{"formula": "clean TiN(100) slab", "case": "surface Ti atom (bonded to 5 N, and to Ru of the adsorbate; 0.1 Å above the adsorbate-free surface's top heavy atom) beside the adsorbed product of the step Ru(dmbd)(CO)3 → Ru(dmbd)(CO)2* + CO* (dmbd = 2,3-dimethylbutadiene), surface concentration Γ = 0.86 nm⁻²", "xc": "PBEsol ΔSCF on r2SCAN+rVV10 geometries", "remark": "its lab check passed, but had no case like this; its calibration, in a metal, may not carry over; the product may have lower forms", "core-level Ti 2p3/2 binding energy (from the Fermi level, calibrated to one measured line) [eV]": 455.07}
{"formula": "clean (001)-oriented C54 TiSi2 surface", "case": "surface Ti atom (bonded to 7 Si, and to O of the adsorbate; level with the adsorbate-free surface's top heavy atom) beside intact adsorbed acetone, surface concentration Γ = 0.64 nm⁻²", "xc": "PBEsol ΔSCF on r2SCAN+rVV10 geometries", "remark": "its lab check passed, but had no case like this; the thin slab distorts; the surface is metastable, as it has a lower form; its calibration, in a metal, may not carry over", "core-level Ti 2p3/2 binding energy (from the Fermi level, calibrated to one measured line) [eV]": 453.90}
{"formula": "bare TiO2 rutile (110) surface", "case": "surface Ti atom (bonded to 5 O, and to Cl of the adsorbate; 1.4 Å below the adsorbate-free surface's top heavy atom; one of 2 alike) beside the adsorbed product of the step MoO2Cl2 → MoO2Cl* + Cl*, surface concentration Γ = 0.87 nm⁻²", "xc": "r2SCAN ΔSCF on r2SCAN+rVV10 geometries", "remark": "its lab check passed, but had no case like this; its calibration, in a metal, may not carry over; the product may have lower forms; less sure, as electrons probably drifted into a level that the hole pulls down; less sure for a transition metal in a compound", "core-level Ti 2p3/2 binding energy (from the vacuum level of the adsorbate-free surface, calibrated to one measured line) [eV]": 463.84}